We ran DD-PBE0 on HSE06 geometries on a C_O center in alpha-quartz SiO2 (charge -1, spin 1/2, about C1 symmetry, nucleus: O with 2 Si at 1.59 to 1.65 Å, 2.82 Å from the atom with the most spin) and found that its isotropic ¹⁷O hyperfine coupling a is -15.9 MHz, its axial ¹⁷O hyperfine coupling b (A∥ = a + 2b) is -3.25 MHz, its quadrupole coupling eQVzz/h of ¹⁷O is -5.14 MHz and its net spin on the atom (in its Voronoi cell) is 0.022 electrons.